PBE run on NiPd₂RuSi₈ (space group Cm, #8) finished: volume = 15 Å³/atom